Simulation summary

1. Cr$_3$CBi in #63: PBE net magnetic moment 0.0 μB per atom
2. Mn2HfTiO6 in R3: SevenNet-0 (machine-learned potential) shear modulus (Hill average) 47.04 GPa, Young's modulus (Hill average) 127.1 GPa, elastic constant C11 244.2 GPa, elastic constant C12 132.4 GPa, elastic constant C13 92.15 GPa, elastic constant C33 184.7 GPa
3. magnesium zinc telluride (MgZn$_4$Te$_5$) in #160: MACE-MPA-0+D3(BJ) (machine-learned potential) lowest optical phonon at the zone centre (negative if imaginary) 25.13 cm⁻¹
4. hexagonal CdSe: r²SCAN bulk modulus 51 GPa [measured: bulk modulus = 53 GPa]
5. SnSiO4 in Cmmm: r2SCAN+rVV10 calculated smallest direct gap 2.580 eV
6. Ge$_7$Si in #25: LDA volume 22 Å³ per atom
7. W3SnC in Pm-3m: SevenNet-l3i5 (machine-learned potential) formation energy 0.3 eV per atom
8. hafnium tantalum niobium carbide (Hf$_2$Ta$_3$NbC$_6$) in #6: r²SCAN shortest distance from Nb to its first shell of neighbours 2.247 Å, longest distance from Nb to its first shell of neighbours 2.266 Å
9. magnesium yttrium oxide (MgY$_2$O$_4$) in #139: r²SCAN volume 12 Å³ per atom
10. tin germanide (SnGe$_3$) in #164, +1.6% equibiaxial strain in (0001): PBEsol lattice constant a 4.228 Å, lattice constant c 13.60 Å, density 5.307 g/cm³, mean distance to the nearest neighbour 2.512 Å, shortest distance from Ge to its first shell of neighbours 2.463 Å, longest distance from Ge to its first shell of neighbours 2.615 Å
11. manganese sulfide (MnS) in #194, -2.4% axial strain in the [0001] direction: PBE lattice constant a 3.564 Å, lattice constant c 5.788 Å, density 4.538 g/cm³, mean distance to the nearest neighbour 2.516 Å, shortest distance from Mn to its first shell of neighbours 2.516 Å, longest distance from Mn to its first shell of neighbours 2.516 Å [measured: unstrained MnS (α, cubic, Fm-3m): density = 4 g/cm³ (298 K)]
12. Au$_4$PbSiP$_2$Bi$_2$ in #38: LDA (remark: doubtful: it includes the strain energy of another functional's geometry) formation energy 0.3 eV per atom
13. indium gallium oxide (InGa$_3$O$_6$) in #8, -2.4% equibiaxial strain in (100): CHGNet 0.3.0 (machine-learned potential) volume 12 Å³ per atom
14. LaPb$_3$ intermetallic in #221: LDA+SOC density of states within about 0.2 eV of the Fermi level 0.661 states/eV per atom
15. lanthanum yttrium aluminum oxide (LaYAl$_2$O$_6$) in #164: MACE-MPA-0 (machine-learned potential) bulk modulus 148 GPa
16. niobium platinum sulfide (NbPtS$_4$) in #164: r2SCAN+D3(BJ) density of states within about 0.2 eV of the Fermi level 0.366 states/eV per atom
17. RuIr in P-6m2: LDA density of states within about 0.2 eV of the Fermi level 0.910 states/eV per atom, mean Fermi velocity 5.335 10⁵ m/s, Drude plasma energy (mean over directions) 8.198 eV, Drude plasma energy (in the basal plane) 8.245 eV, Drude plasma energy (along c) 8.102 eV, resistivity times mean free path, ρλ (mean over directions) 4.970 10⁻¹⁶ Ω m²
18. manganese iron titanium oxide (MnFeTi$_2$O$_6$) in #146: PBEsol (remark: not the ground state) formation energy -2.3 eV per atom
19. CdZn$_3$S$_3$Se in #6, +1% equibiaxial strain in (001): PBEsol (remark: without LO-TO splitting) highest zone-center phonon frequency 325 cm⁻¹
20. HfTiS$_2$Se$_2$, two-dimensional (2D) nanosheet: r²SCAN calculated band gap 0.4 eV
21. half-Heusler LiMgBi in F-43m: PBEsol Poisson's ratio (Hill average) 0.229, longitudinal speed of sound in a polycrystal 3.529 km/s, transverse speed of sound in a polycrystal 2.093 km/s, elastic Debye temperature 233.9 K
22. Hf3ZrO8 in P-42m, +1% biaxial strain in the (001) plane: PBE0@PBE calculated band gap 6.9 eV
23. Ni$_5$Au$_3$ intermetallic in #139: PBEsol net magnetic moment 0.3 μB per atom
24. 2H-SnS2 in P-3m1, -3% uniaxial strain along [11-20]: PBE+D3(BJ) volume 22 Å³ per atom
25. Cd$_3$Pb$_2$SiCl$_{18}$, two-dimensional (2D) nanosheet: HSE06@PBE calculated band gap 2.7 eV
26. Cd$_2$SeTe in #160: PBEsol formation energy -0.5 eV per atom
27. Ge$_3$Si$_3$N$_8$ in #5, -1.2% equibiaxial strain in (010): PBE0@PBE calculated smallest direct gap 5.191 eV
28. Pd3Au3Sn2 in R3m, on the lattice of Pd3Cu3Sn2: PBE density of states within about 0.2 eV of the Fermi level 0.352 states/eV per atom
29. MgCd2NiO4 in P3m1: SevenNet-0 (machine-learned potential) volume 15 Å³ per atom
30. indium gallium aluminum phosphide (In$_2$GaAl$_2$P$_5$) in #160: PBEsol (remark: without LO-TO splitting) highest zone-center phonon frequency 446 cm⁻¹
31. zinc hafnium oxide (ZnHfO$_3$) in #161: PW91 calculated smallest direct gap 3.652 eV
32. MgZnSi2N4 in P21, +0.8% uniaxial strain along [100]: PBE+D3 calculated smallest direct gap 4.085 eV